Calculated properties

Na3Ag2CoO4 (Pmn21) by PBE+U → volume 14.2 Å³ per atom